Simulation summary

We ran DFT-r2SCAN on Ir-193 Moessbauer spectrometry of IrRuBaSi2 (I-4m2) and found that its Ir Mössbauer isomer shift with respect to iridium metal is 0.10 mm/s.